Relaxed structures from a DFT study of P on As's site at the Ga core of the 30° Shockley partial in GaAs (F-43m)

They can include metastable forms and reference structures, such as a clean host or a free molecule. Learned potentials proposed many of the starting structures, and made any amorphous part.

The defect in the dipole's cell (As287Ga288P), relaxed in r2SCAN:
576
Lattice="21.4436 -19.6645 0.9696 20.3312 19.6645 -0.8532 0 0 16.0337" pbc="T T T"
As 12.492 9.416 -0.364
Ga 28.723 10.223 -0.287
As 17.196 6.134 -0.183
As 24.152 6.121 -0.152
Ga 19.517 6.942 -0.151
Ga 26.459 6.933 -0.206
As 19.489 9.395 -0.164
As 26.427 9.386 -0.21
Ga 14.828 10.219 -0.234
Ga 21.806 10.207 -0.158
As 14.854 12.679 -0.208
Ga 24.115 13.477 -0.151
As 21.914 2.851 -0.071
Ga 17.262 3.683 -0.118
Ga 24.22 3.668 -0.098
As 21.805 12.662 -0.123
Ga 17.185 13.49 -0.134
As 17.243 15.945 -0.053
As 24.136 15.932 -0.076
Ga 22.028 0.399 0.046
Ga 19.576 16.778 -0.023
As 12.97 -0.455 0.142
Ga 15.215 0.416 0.054
Ga 26.874 -2.858 0.233
Ga 12.988 -2.917 0.288
As 29.295 -6.935 0.401
As 31.643 -3.586 0.382
Ga 10.73 -6.305 0.47
Ga 31.625 -6.065 0.494
As 10.758 -3.896 0.477
As 8.392 -7.008 0.596
Ga 6.099 -2.9 0.72
Ga 33.997 -2.811 0.857
As 6.14 -0.426 0.859
Ga 3.901 0.443 0.966
As 41.221 -0.423 1.097
Ga 38.931 0.411 1.157
As 4.219 2.886 1.204
As 34.161 -0.368 1.278
Ga 6.58 3.688 1.267
As 6.636 6.146 1.369
Ga 34.489 3.745 1.503
As 34.527 6.188 1.535
Ga 8.981 6.933 1.557
Ga 11.328 10.257 1.617
As 11.427 2.812 1.683
As 32.19 2.994 1.674
As 13.688 6.135 1.72
Ga 29.909 6.994 1.671
As 29.892 9.434 1.694
As 9.583 -0.621 1.765
Ga 13.743 3.679 1.797
Ga 27.683 3.672 1.848
As 27.624 6.13 1.789
Ga 16.017 6.948 1.805
As 16 9.404 1.784
As 22.962 9.388 1.842
Ga 18.326 10.215 1.837
Ga 25.272 10.2 1.804
As 25.263 12.652 1.835
As 18.434 2.858 1.911
As 25.384 2.853 1.91
Ga 20.747 3.671 1.921
As 20.681 6.123 1.862
Ga 22.994 6.935 1.853
As 18.338 12.671 1.873
Ga 20.658 13.488 1.892
As 23.222 -0.421 2.048
As 30.044 -0.41 1.955
Ga 25.524 0.4 2.009
As 20.706 15.944 1.974
Ga 23.022 16.774 1.957
As 16.279 -0.414 2.114
Ga 11.766 0.398 2.075
Ga 18.577 0.409 2.07
As 18.729 -16.789 2.207
Ga 21.04 -15.957 2.175
As 21.048 -3.685 2.19
Ga 16.411 -2.867 2.218
Ga 23.362 -2.871 2.191
As 21.106 -13.502 2.251
Ga 16.498 -12.669 2.311
Ga 23.425 -12.684 2.261
As 16.502 -10.219 2.335
As 23.449 -10.227 2.289
Ga 18.811 -9.405 2.291
Ga 25.774 -9.413 2.333
As 18.79 -6.952 2.274
As 25.768 -6.957 2.307
Ga 21.102 -6.138 2.258
As 14.118 -3.703 2.308
As 28.055 -3.68 2.285
Ga 30.375 -2.822 2.314
Ga 14.156 -6.157 2.352
Ga 28.094 -6.135 2.378
Ga 9.556 -3.01 2.408
Ga 32.171 0.653 2.376
As 30.449 -10.256 2.484
Ga 11.877 -9.441 2.466
As 11.862 -6.998 2.496
As 32.793 -6.932 2.535
Ga 7.234 -6.201 2.615
As 7.25 -3.756 2.67
Ga 7.494 0.415 2.747
Ga 35.135 -6.149 2.756
As 35.189 -3.692 2.84
Ga 37.544 -2.889 2.935
As 2.831 -0.425 2.975
Ga 0.547 0.421 3.034
As 37.79 -0.436 3.145
Ga 35.507 0.366 3.241
As 7.796 2.829 3.26
As 35.616 2.856 3.458
Ga 10.169 3.589 3.609
As 10.163 6.074 3.595
Ga 33.38 6.988 3.56
As 12.494 9.409 3.65
Ga 31.085 3.846 3.689
As 31.051 6.261 3.679
Ga 12.492 6.935 3.7
Ga 28.737 10.223 3.718
As 14.926 2.858 3.846
As 28.843 2.858 3.842
As 17.189 6.127 3.826
Ga 26.467 6.943 3.8
As 19.489 9.395 3.844
As 26.433 9.396 3.797
Ga 14.826 10.222 3.776
As 14.846 12.684 3.805
As 21.919 2.853 3.934
Ga 17.254 3.673 3.895
Ga 24.223 3.668 3.909
As 24.161 6.123 3.854
Ga 19.512 6.939 3.858
Ga 21.807 10.21 3.85
As 21.816 12.667 3.884
Ga 17.178 13.489 3.881
Ga 24.129 13.487 3.857
As 24.178 15.946 3.93
Ga 22.065 0.402 4.043
Ga 28.916 0.378 3.981
As 17.232 15.945 3.973
Ga 19.56 16.776 3.994
As 19.769 -0.417 4.064
As 26.63 -0.423 4.059
Ga 15.057 0.413 4.088
As 22.183 -16.782 4.172
Ga 17.577 -15.964 4.23
Ga 24.511 -15.952 4.184
As 17.581 -3.689 4.218
As 24.534 -3.692 4.221
Ga 19.884 -2.869 4.186
As 12.733 -0.434 4.198
As 17.639 -13.504 4.298
As 24.583 -13.497 4.269
Ga 19.949 -12.683 4.264
Ga 26.915 -12.684 4.333
As 19.965 -10.226 4.292
Ga 22.282 -9.41 4.29
As 15.329 -6.963 4.341
As 22.266 -6.956 4.272
Ga 17.632 -6.141 4.28
Ga 24.587 -6.145 4.296
Ga 12.941 -2.883 4.3
Ga 26.852 -2.867 4.255
As 13.05 -10.241 4.437
As 26.95 -10.222 4.352
Ga 15.35 -9.412 4.351
As 29.298 -6.933 4.409
As 31.659 -3.582 4.401
Ga 29.284 -9.405 4.461
Ga 10.671 -6.142 4.487
Ga 31.629 -6.064 4.501
As 10.637 -3.662 4.5
As 8.384 -6.993 4.604
Ga 6.167 -2.902 4.722
As 6.415 -0.437 4.817
Ga 34.04 -2.845 4.851
Ga 4.088 0.417 4.938
Ga 32.257 0.649 4.86
As 41.152 -0.424 5.128
Ga 38.864 0.415 5.201
As 4.248 2.874 5.202
As 34.381 -0.431 5.273
Ga 6.596 3.678 5.261
As 6.646 6.14 5.366
Ga 34.511 3.752 5.484
As 34.535 6.193 5.543
As 32.229 2.974 5.637
Ga 8.986 6.933 5.559
Ga 11.327 10.26 5.626
As 11.385 2.788 5.715
As 13.676 6.119 5.736
Ga 29.903 7.004 5.709
As 29.89 9.441 5.714
Ga 13.723 3.654 5.816
Ga 27.674 3.677 5.831
As 27.619 6.134 5.799
Ga 16.009 6.938 5.814
As 15.997 9.397 5.791
As 22.961 9.386 5.85
Ga 18.324 10.209 5.845
Ga 25.27 10.195 5.813
As 25.257 12.646 5.849
As 18.439 2.858 5.916
As 25.377 2.853 5.921
Ga 20.751 3.671 5.927
As 20.682 6.123 5.868
Ga 22.995 6.933 5.857
As 18.341 12.665 5.879
Ga 20.661 13.487 5.896
As 30.247 -0.353 5.951
Ga 18.595 0.409 6.041
As 20.713 15.943 5.976
Ga 23.029 16.781 5.952
As 16.303 -0.419 6.061
As 23.196 -0.424 6.077
Ga 25.487 0.4 6.05
As 18.715 -16.786 6.22
Ga 21.031 -15.955 6.187
As 21.044 -3.686 6.207
Ga 16.412 -2.872 6.21
Ga 23.357 -2.873 6.208
As 21.101 -13.499 6.261
Ga 16.504 -12.666 6.318
Ga 23.42 -12.676 6.271
As 16.504 -10.216 6.348
As 23.45 -10.22 6.298
Ga 18.812 -9.404 6.302
Ga 25.777 -9.406 6.344
As 18.789 -6.951 6.288
As 25.776 -6.947 6.315
Ga 14.162 -6.161 6.346
Ga 21.101 -6.139 6.27
As 14.12 -3.708 6.285
As 28.078 -3.66 6.292
Ga 30.403 -2.785 6.328
Ga 11.626 0.387 6.272
Ga 11.877 -9.445 6.441
As 11.865 -7.003 6.436
Ga 28.106 -6.121 6.386
As 30.45 -10.256 6.491
As 32.789 -6.93 6.546
Ga 7.227 -6.214 6.633
Ga 9.523 -3.008 6.625
As 7.224 -3.773 6.715
Ga 35.13 -6.146 6.776
As 35.174 -3.688 6.876
As 2.87 -0.416 6.914
Ga 7.35 0.436 6.947
Ga 37.524 -2.877 6.957
Ga 0.579 0.421 6.992
As 37.706 -0.418 7.201
As 9.516 -0.614 7.255
Ga 35.412 0.444 7.333
As 7.758 2.856 7.288
As 35.6 2.902 7.48
Ga 10.148 3.607 7.632
As 10.154 6.086 7.606
Ga 33.372 6.993 7.567
Ga 31.086 3.727 7.674
As 31.07 6.18 7.677
Ga 12.487 6.942 7.711
As 12.491 9.417 7.662
Ga 28.723 10.223 7.73
As 28.817 2.876 7.843
As 17.196 6.134 7.833
Ga 26.459 6.934 7.811
As 26.427 9.386 7.807
Ga 14.829 10.218 7.784
As 14.854 12.678 7.811
Ga 29.009 0.428 7.923
As 14.948 2.855 7.852
As 21.914 2.851 7.945
Ga 17.262 3.683 7.899
Ga 24.22 3.668 7.919
As 24.152 6.121 7.865
Ga 19.517 6.942 7.866
As 19.489 9.395 7.853
Ga 21.806 10.207 7.859
As 21.805 12.662 7.894
Ga 17.185 13.489 7.885
Ga 24.115 13.477 7.866
As 24.136 15.932 7.941
As 26.705 -0.412 8.037
As 17.242 15.945 7.975
Ga 19.575 16.778 7.999
As 19.725 -0.415 8.082
Ga 15.215 0.416 8.07
Ga 22.028 0.399 8.063
As 22.191 -16.783 8.172
Ga 17.579 -15.958 8.247
Ga 24.52 -15.954 8.182
As 17.562 -3.684 8.229
As 24.551 -3.683 8.231
Ga 19.868 -2.867 8.195
As 12.97 -0.455 8.159
As 17.639 -13.501 8.31
As 24.587 -13.499 8.268
Ga 19.949 -12.681 8.275
Ga 26.921 -12.693 8.334
As 19.969 -10.225 8.301
Ga 22.285 -9.407 8.3
As 22.273 -6.952 8.28
Ga 17.62 -6.138 8.29
Ga 24.594 -6.138 8.303
Ga 12.988 -2.917 8.305
Ga 26.875 -2.858 8.262
As 13.029 -10.221 8.446
As 26.951 -10.229 8.358
Ga 15.338 -9.411 8.36
As 15.313 -6.959 8.352
As 29.295 -6.934 8.42
As 31.644 -3.587 8.43
Ga 29.283 -9.407 8.467
Ga 10.73 -6.305 8.487
Ga 31.625 -6.066 8.513
As 10.758 -3.896 8.493
As 8.392 -7.007 8.612
Ga 6.099 -2.9 8.737
Ga 33.999 -2.809 8.874
As 6.139 -0.426 8.876
Ga 3.901 0.444 8.983
As 41.222 -0.423 9.116
Ga 38.932 0.411 9.177
As 4.22 2.887 9.221
As 34.162 -0.366 9.292
Ga 6.581 3.689 9.284
As 6.637 6.147 9.386
Ga 34.489 3.745 9.523
As 34.527 6.188 9.553
Ga 8.982 6.934 9.575
Ga 11.324 10.267 9.641
As 11.427 2.811 9.7
As 32.19 2.995 9.69
As 13.689 6.134 9.739
Ga 29.909 6.995 9.688
As 29.892 9.435 9.71
As 9.582 -0.621 9.781
Ga 13.743 3.678 9.815
As 27.623 6.132 9.807
Ga 16.018 6.948 9.823
As 16.001 9.404 9.802
Ga 25.272 10.2 9.82
As 18.434 2.858 9.927
As 25.383 2.854 9.927
Ga 20.747 3.671 9.937
Ga 27.681 3.675 9.866
As 20.68 6.123 9.878
Ga 22.994 6.935 9.869
As 22.962 9.388 9.859
Ga 18.327 10.214 9.855
As 18.339 12.67 9.891
As 25.263 12.652 9.851
Ga 20.659 13.487 9.91
As 30.054 -0.432 9.983
Ga 25.522 0.401 10.028
As 20.707 15.943 9.994
Ga 23.024 16.775 9.975
As 16.278 -0.414 10.131
As 23.221 -0.42 10.066
Ga 11.766 0.397 10.092
Ga 18.577 0.409 10.087
As 18.729 -16.789 10.226
Ga 21.04 -15.957 10.192
As 21.045 -3.685 10.208
Ga 16.41 -2.867 10.234
Ga 23.359 -2.871 10.21
As 21.106 -13.502 10.268
Ga 16.498 -12.669 10.329
Ga 23.426 -12.683 10.278
As 23.451 -10.226 10.307
Ga 18.811 -9.405 10.308
As 18.79 -6.952 10.291
As 25.769 -6.956 10.324
Ga 21.102 -6.138 10.274
As 14.117 -3.703 10.324
As 28.072 -3.678 10.314
As 16.502 -10.219 10.352
Ga 25.775 -9.412 10.35
Ga 14.156 -6.157 10.369
Ga 28.094 -6.133 10.398
Ga 9.556 -3.01 10.425
Ga 30.411 -2.847 10.397
Ga 32.171 0.656 10.392
As 30.449 -10.254 10.501
Ga 11.876 -9.441 10.483
As 11.862 -6.998 10.512
As 32.786 -6.917 10.562
Ga 7.234 -6.201 10.632
As 7.251 -3.756 10.686
Ga 35.132 -6.148 10.772
Ga 7.494 0.416 10.763
As 35.171 -3.693 10.864
Ga 37.532 -2.889 10.959
As 2.832 -0.424 10.992
Ga 0.547 0.421 11.053
As 37.785 -0.437 11.163
Ga 35.499 0.358 11.263
As 7.796 2.829 11.277
As 35.614 2.85 11.478
Ga 10.17 3.589 11.626
As 10.164 6.075 11.611
Ga 33.379 6.988 11.577
Ga 31.083 3.846 11.705
As 31.05 6.261 11.696
Ga 12.492 6.935 11.717
As 12.494 9.41 11.666
Ga 28.737 10.223 11.735
As 17.19 6.127 11.843
Ga 26.466 6.945 11.816
As 26.433 9.397 11.814
Ga 14.827 10.224 11.793
As 14.844 12.686 11.822
As 14.927 2.856 11.863
As 28.843 2.856 11.858
Ga 17.254 3.673 11.912
Ga 24.221 3.669 11.926
As 24.16 6.123 11.871
Ga 19.513 6.939 11.875
As 19.49 9.394 11.861
Ga 21.808 10.21 11.867
As 21.817 12.667 11.901
Ga 17.177 13.488 11.898
Ga 24.13 13.486 11.873
As 24.18 15.946 11.946
Ga 28.918 0.375 11.995
As 21.918 2.853 11.951
As 17.229 15.944 11.99
Ga 19.558 16.776 12.011
As 19.768 -0.417 12.081
As 26.631 -0.425 12.075
Ga 15.057 0.412 12.104
Ga 22.063 0.402 12.06
As 22.184 -16.781 12.19
Ga 17.575 -15.966 12.248
Ga 24.513 -15.95 12.201
As 17.579 -3.689 12.235
As 24.533 -3.692 12.238
Ga 19.881 -2.869 12.203
As 12.733 -0.434 12.215
As 17.638 -13.506 12.315
As 24.586 -13.494 12.286
Ga 19.948 -12.684 12.281
Ga 26.918 -12.679 12.349
As 19.965 -10.227 12.309
Ga 22.281 -9.41 12.307
As 22.266 -6.956 12.288
Ga 17.632 -6.141 12.297
Ga 24.586 -6.145 12.312
Ga 12.941 -2.883 12.317
Ga 26.852 -2.869 12.272
As 26.956 -10.216 12.369
Ga 15.349 -9.412 12.368
As 15.328 -6.963 12.358
As 29.308 -6.919 12.426
P 31.651 -3.592 12.43
As 13.05 -10.241 12.454
Ga 29.292 -9.396 12.478
Ga 10.671 -6.142 12.504
Ga 31.628 -6.003 12.517
As 10.637 -3.662 12.517
As 8.384 -6.993 12.62
Ga 6.169 -2.901 12.739
As 6.415 -0.437 12.834
Ga 33.97 -2.868 12.858
Ga 32.256 0.654 12.875
Ga 4.089 0.417 12.955
As 41.15 -0.424 13.145
Ga 38.862 0.414 13.218
As 4.248 2.875 13.219
As 34.364 -0.452 13.287
Ga 6.596 3.679 13.277
As 6.647 6.141 13.383
Ga 34.51 3.752 13.5
As 34.535 6.193 13.56
Ga 8.987 6.934 13.575
Ga 11.325 10.268 13.636
As 11.385 2.788 13.731
As 32.228 2.977 13.654
Ga 29.903 7.004 13.726
As 29.89 9.441 13.731
Ga 13.723 3.653 13.832
Ga 27.673 3.679 13.844
As 13.677 6.117 13.751
As 27.618 6.135 13.815
Ga 16.01 6.938 13.831
As 15.997 9.397 13.807
Ga 25.27 10.196 13.83
As 18.439 2.858 13.933
As 25.376 2.854 13.936
Ga 20.751 3.671 13.944
As 20.683 6.123 13.885
Ga 22.995 6.934 13.875
As 22.961 9.386 13.867
Ga 18.325 10.209 13.862
As 25.257 12.646 13.866
As 18.342 12.665 13.894
Ga 20.662 13.486 13.912
As 30.251 -0.365 13.956
As 20.715 15.943 13.99
Ga 23.031 16.781 13.968
As 16.303 -0.42 14.078
As 23.195 -0.423 14.093
Ga 18.595 0.409 14.059
Ga 25.485 0.4 14.064
As 18.715 -16.787 14.237
Ga 21.03 -15.955 14.204
As 21.042 -3.686 14.223
Ga 16.412 -2.872 14.227
Ga 23.354 -2.873 14.222
As 21.101 -13.499 14.278
Ga 16.504 -12.666 14.335
Ga 23.421 -12.675 14.288
As 23.451 -10.22 14.315
Ga 18.812 -9.404 14.319
As 18.788 -6.952 14.305
As 25.776 -6.947 14.332
Ga 21.1 -6.139 14.287
As 14.12 -3.708 14.302
As 28.09 -3.66 14.299
Ga 30.43 -2.805 14.289
Ga 11.626 0.386 14.289
As 16.504 -10.217 14.364
Ga 25.777 -9.405 14.36
Ga 14.161 -6.161 14.363
Ga 28.104 -6.121 14.4
As 30.451 -10.254 14.507
Ga 11.877 -9.444 14.458
As 11.865 -7.003 14.453
As 32.784 -6.917 14.554
Ga 9.523 -3.008 14.642
Ga 7.228 -6.214 14.65
As 7.225 -3.773 14.732
Ga 35.126 -6.143 14.793
As 35.155 -3.686 14.88
As 2.87 -0.416 14.93
Ga 37.511 -2.877 14.966
Ga 0.579 0.421 15.008
Ga 7.35 0.436 14.964
As 37.7 -0.419 15.216
As 9.516 -0.614 15.272
Ga 35.401 0.436 15.345
As 7.758 2.856 15.305
As 35.597 2.896 15.495
Ga 10.148 3.607 15.648
As 10.154 6.087 15.622
Ga 33.372 6.993 15.583
Ga 31.086 3.727 15.692
As 31.07 6.18 15.694
Ga 12.487 6.941 15.723
Ga 29.007 0.429 15.924
As 14.948 2.855 15.869
As 28.817 2.876 15.853
As 26.704 -0.412 16.049
As 19.725 -0.416 16.099
As 22.192 -16.783 16.188
Ga 24.52 -15.954 16.199
As 17.562 -3.684 16.246
As 24.55 -3.684 16.241
Ga 19.868 -2.867 16.212
Ga 17.576 -15.961 16.262
As 17.637 -13.502 16.326
As 24.587 -13.499 16.285
Ga 19.948 -12.682 16.292
As 19.969 -10.225 16.318
Ga 22.285 -9.408 16.316
As 22.273 -6.953 16.296
Ga 17.62 -6.138 16.307
Ga 24.594 -6.138 16.319
Ga 26.921 -12.693 16.351
As 26.951 -10.229 16.375
Ga 15.338 -9.411 16.377
As 15.313 -6.959 16.369
As 13.028 -10.221 16.463
Ga 29.283 -9.408 16.485
